Calculated properties

DD-r2SCANH gives a neutral native N interstitial (N_i) in ordered Ge0.5Si2.5N4 [I-4] (28-atom simulation cell) a theoretical widest band gap in the vicinity of the Fermi level of 2.824 eV, a theoretical energy separation between the highest filled and lowest empty states of 2.824 eV, a cell spin magnetic moment of 1 μB and a maximum spin magnetic moment on a single atom of 0.413 μB.

vdW-DF-C09 gives Ru5V3 [Pbam] (remark: doubtful: it includes the strain energy of another functional's geometry) a formation energy from the elements of -0.24 eV per atom.